Simulation summary

compound; symmetry; functional; remark; maximum on-site magnetic moment [μ_B]; magnetization [T]; spin polarization ratio at the Fermi energy (absolute value) [%]; magnetic energy difference ΔE = E_other − E_FM (lowest-energy other order) [meV per magnetic atom]
Be₃Cu₂CoFe; I4mm, tetragonal; r²SCAN; the magnetic order is undecided; 2.39; 0.00; 0.00; -2.1